NaCl-type NaH (001), thickness t = 9.6 Å
functional: r2SCAN meta-GGA
surface energy σ: 0.26 J/m²

Sc<sub>2</sub>AsTe (11-20) (space group P6<sub>3</sub>/mmc), thickness t = 9.8 Å
functional: HSE12
remark: doubtful: it includes the strain energy of another functional's geometry
surface energy σ: 1.07 J/m²

ScTe (110) (space group P4/nmm), thickness t = 11.3 Å
functional: HSE06 hybrid DFT
remark: doubtful: it includes the strain energy of another functional's geometry
surface energy σ: 0.35 J/m²

Ga<sub>3</sub>AlN<sub>4</sub> (11-20) (space group R3m), thickness t = 7.9 Å
functional: HSE06 hybrid DFT
surface energy σ: 2.06 J/m²

CdHg<sub>2</sub>Zn<sub>2</sub>Te<sub>5</sub> (100) (space group C2), thickness t = 20.0 Å
functional: vdW-DF3-opt2
remark: doubtful: it includes the strain energy of another functional's geometry
surface energy σ: 0.50 J/m²

TlCoBiCl<sub>6</sub> (11-20) (space group P312), thickness t = 13.4 Å
functional: r2SCAN meta-GGA
surface energy σ: 0.14 J/m²

CaZrO<sub>3</sub> (010) (space group Cmcm), thickness t = 10.3 Å
functional: r2SCAN meta-GGA
surface energy σ: 1.70 J/m²

ZrVSe<sub>4</sub> (001) (space group P2<sub>1</sub>), thickness t = 13.1 Å
functional: r2SCAN meta-GGA
remark: doubtful: it includes the strain energy of another functional's geometry
surface energy σ: 0.91 J/m²